Computed values

At the DFT-HSE06 level, the (100) surface plane of AgCuIn2Te4 (silver copper indium telluride) (I-42m) (t_film = 12.6 Å) shows a surface energy of 0.64 J/m².

At the r2SCAN+rVV10 level, the (110) surface plane of Pb4SnS5 (lead tin sulfide) (I4/m) (t_film = 13.1 Å) shows a surface energy of 0.43 J/m².